Simulation summary

* TiCoSn intermetallic (P6$_{3}$/mmc, #194): DFT (PBEsol) enthalpy of formation -0.38 eV per atom
* HgZn2CdS4 (Pm): WC enthalpy of formation -0.70 eV per atom
* Al$_{7}$As$_{2}$Sb$_{5}$ (Cm, #8), neutral missing aluminum atom (site 7 of 7), 42-site supercell, all Δμ = 0 relative to the elemental phases: r2SCAN meta-GGA defect formation enthalpy ΔH$_{f}$ 2.92 eV
* Fe$_{6}$Pd$_{8}$CoNi intermetallic (Cmmm, #65): SevenNet-l3i5 (machine-learned potential) shear modulus (VRH average) 65.61 GPa, aggregate Young's modulus Y (VRH) 174.5 GPa, ω$_{max}$(Γ) of the simulation cell 281.5 cm-1, mixing energy relative to Fe$_{3}$Pd$_{4}$Ni and Fe$_{3}$Pd$_{4}$Co in the I4/mmm structure 4.181 meV/atom, VRH Poisson's ratio 0.330, polycrystalline longitudinal sound velocity 5.117 km s⁻¹
* Sn$_{3}$Si$_{2}$CGe$_{4}$ (C2, #5): r2SCAN meta-GGA avg. NN distance (Si) 1.918 Å, avg. NN distance (Sn) 2.385 Å
* H4Mn2P2SO9 (P1), far pair: HLE17 (remark: not the ground state) M$_{tot}$ per cell 16 Bohr magnetons, largest local spin magnetic moment μ$_{spin}$ 4.043 Bohr magnetons
* calcium tin oxide (Ca$_{2}$SnO$_{4}$) (Imma, #74), bismuth atom occupying a tin lattice site, sublattice concentration 1/4: TASK (remark: doubtful) M$_{tot}$ per cell 1 Bohr magnetons
* tin germanide (SnGe) (P$\bar{6}$m2, #187), neutral missing tin atom (site 3 of 3), Ge-rich environment, 36 atoms per supercell: DFT-LDA defect formation enthalpy ΔH$_{f}$ 2.54 eV
* Ti$_{5}$NbCo$_{6}$ intermetallic (Immm, #71), (010)-oriented surface, t$_{film}$ = 9.7 Å: r2SCAN meta-GGA work function φ 4.22 eV
* Ti2Al (P-62m), (10-10) surface, 8.7 Å film: r2SCAN meta-GGA D(E) averaged from about 0.2 eV below to about 0.2 eV above E$_{F}$ 0.761 states/eV per atom
* BiInO3 (Pna21), (100) surface, 11.9 Å film: r2SCAN+rVV10 EA 3.39 eV
* Sc$_{4}$Pt$_{2}$CuZn intermetallic, thin film exposing the (11$\bar{2}$0) face, film thickness ~9 Å, {110}-oriented with respect to the parent cubic axes, Ni in place of the outermost Cu: DFT (PBEsol) calculated band gap E$_{g}$ 0.00 eV
* TiIn$_{2}$ intermetallic (Cmmm, #65): r2SCAN meta-GGA mean atomic volume 20.2 Å³ per atom
* hafnium sulfide (HfS$_{2}$), tellurium atom occupying a sulfur lattice site in a sheet, sublattice concentration 1/24: DFT (PBEsol) EA 5.19 eV
* CaMg2S3 (Immm), (010) surface, 10.8 Å film: HSE06 hybrid DFT ionization potential 5.82 eV
* Sc2InN (Cmcm): DFT (PBEsol) D(E) averaged from about 0.2 eV below to about 0.2 eV above E$_{F}$ 0.669 states/eV per atom, shear modulus (VRH average) 74.32 GPa, aggregate Young's modulus Y (VRH) 181.2 GPa, VRH Poisson's ratio 0.219, polycrystalline longitudinal sound velocity 6.110 km s⁻¹, polycrystalline shear wave velocity 3.665 km s⁻¹